Simulation summary

Compound, Case, Method, Remark, Interaction energy at a separation of 2.4 Å [eV]
"Zr–Te pair (neutral atoms, isolated)", "lowest state found, referenced to the free atoms", scalar-relativistic Hartree-Fock, not checked against measurements, -1.738